- Ba2GeTe2S2 (#11), at 300 K: r2SCAN+rVV10 50% thermal conductivity accumulation frequency at 100 nm grain size 35 cm^-1, 90% thermal conductivity accumulation frequency at 100 nm grain size 81 cm^-1